DFT results

compound & symmetry & system & theory & remark & result \\
\hline
corundum-type In2O3 & R-3c & (0001) surface, 7.3 Å film & revPBE+D3(BJ) & doubtful: it includes the strain energy of another functional's geometry & γ$_{surf}$ 1.5 J/m² \\
Al$_2$SeS & R3m, no. 160 & - & LDA & - & cell volume per atom 22 Å^3/atom \\
Rh$_3$IrAs$_4$I$_4$ & - & 2D sheet & MACE-MPA-0 (machine-learned potential) & doubtful: the cell and its end members may not have kept one structure & mixing energy relative to isostructural RhAsI and IrAsI sheets -2.915 meV atom⁻¹ \\
Al$_3$GaAsSb$_3$ & R3m, no. 160 & - & GGA-PBE & - & formation energy -0.2 eV per atom \\
hexagonal molybdenum(IV) telluride & - & 2D sheet, 4-layer stack & rev-vdW-DF2 & - & reciprocal of the direction-averaged inverse hole effective mass 1.624 m₀ \\
BiSbS3 & R3m & sheet, 1 layer & LDA & - & cleavage energy 0.3 J/m² \\
Pt$_2$SnS$_2$Se$_4$ & C2, no. 5 & 2D sheet, 1-layer-thick film & GGA-PBEsol & - & ionization energy 6.0 eV \\
HfSTe & P3m1, no. 156 & - & PBE+D3(BJ) & - & N(E) within ~0.4 eV of E$_F$ 0.211 states/eV per atom \\
double perovskite InAgCs$_2$F$_6$ & - & - & mBJ & - & computed widest gap in the density of states around E$_F$ 4.063 eV; computed HOMO-LUMO gap 4.063 eV \\
Al$_3$Ag$_2$Ni & P4/mmm, no. 123 & (110) surface plane, d$_{slab}$ = 4.2 Å & GGA-PBE & - & workfunction 4.3 eV \\
Zn4S3Se & P3m1 & (11-20) surface, 7.7 Å film & HSE & - & ionization energy 6.7 eV \\
TaHfN$_2$ & P$\bar{6}$m2, no. 187 & (11$\bar{2}$0) surface plane, d$_{slab}$ = 7.5 Å & LDA & - & average distance from each atom to its closest neighbor 2.096 Å; film thickness t from the outermost nuclear positions 6.003 Å; min. internuclear distance 1.999 Å \\
LiCoAs & P4/nmm & (001) surface, 18.2 Å film & GGA-PBE & - & N(E) within ~0.2 eV of E$_F$ 0.732 states/eV per atom \\
Al$_2$Nb$_3$Ti$_3$C$_4$ & P$\bar{3}$m1, no. 164 & hafnium dopant on a titanium site ($\mathrm{Hf_{Ti}}$) (6-fold site), doped with 11.1% hafnium & GGA-PBEsol & - & cell length a 3.095 Å; lattice parameter c 18.72 Å; mean dopant-site bond length (CN = 6) 2.242 Å; per-atom volume change ΔV/V$_0$ 1.151 % \\
WSi$_3$C$_4$ & P$\bar{4}$3m, no. 215 & - & PET-OMat-S (machine-learned potential) & - & cell volume per atom 11 Å^3/atom \\
MnRb$_2$S$_2$ & Ibam, no. 72 & copper dopant on a manganese site ($\mathrm{Cu_{Mn}}$), 1 of 6 replaced & PW91 & not the ground state; doubtful: it includes the strain energy of another functional's geometry & ΔE$_{sub}$ 1.2 eV \\